Simulation summary

formula	space group	case	method	remark	result
Bi₃(Se₂O₅)(SeO₃)₃F	P2₁	Be incorporated on the Se sublattice	r2SCAN, against HSE06's band edges	-	position of the defect's donor level below E_CBM 3.26 eV; acceptor transition level relative to the valence band maximum 1.63 eV; ionization energy of the deepest defect level, measured from the nearer band edge 1.63 eV
Y₅AgTe₄ (310)	I4/m	-	r2SCAN+rVV10	-	surface energy γ 0.69 J/m²
SrGa₂O(BO₃)₂	R-3c	-	r2SCAN+rVV10	-	net spin moment 0.00 μ_B/atom
IrSe₂ (iridium diselenide)	Pnma	-	r²SCAN	-	mass per unit volume 9.78 g/cm³; formation energy with respect to competing phases -73 meV atom⁻¹; crystal binding energy relative to isolated atoms 4.48 eV/atom
KBi₂CuS₄	Cmc2₁	-	the study of doping limits (r2SCAN+rVV10, against HSE06's band edges)	-	n-type doping limit below the conduction band minimum 0.41 eV; p-type Fermi-level pinning energy above the valence-band maximum 0.51 eV
TeSe₂	C2	-	evGW0	-	calculated Eg 1.25 eV
LiAg7Cr8Hf8S32	Fmm2	-	r²SCAN	-	mass per unit volume 5.31 g/cm³; formation energy with respect to competing phases 4 meV atom⁻¹; crystal binding energy relative to isolated atoms 4.72 eV/atom
TaRh	P4/mmm	(100) surface	GGA-PBEsol	-	surface energy γ 2.94 J/m²
K2Cd3SnP4	Cm	-	HSE	-	volume per atom 26.2 Å3/atom
SnGe₇Te₈	R3m	Li interstitial	the study of a defect (r2SCAN+rVV10, against HSE06's band edges)	-	ΔEf of the defect at midgap under optimal growth conditions for its formation 1.25 eV; interstitial formation energy at mid-gap (elemental reference) -0.45 eV
1T-titanium diselenide	P-3m1	-	r2SCAN+D4	-	formation enthalpy -1.31 eV/atom
ZnTiNb₂O₈ (22-1)	C2/c	-	r²SCAN	-	surface energy γ 0.93 J/m²
La17Sc6SbO36	P1	(001) surface	GGA-PBEsol	-	surface energy γ 0.87 J/m²
Hg₄BeSe₅	I-4	Al interstitial	r2SCAN+rVV10	with one Hg atom pushed out of its site	partial atomic volume of a single added Al atom 26.9 Å3
Y₃ZnC₃	Pmma	-	r2SCAN+D4	-	formation enthalpy -0.45 eV/atom
Ba7Pt5	C2/m	-	r2SCAN+rVV10	-	net spin moment 0.00 μ_B/atom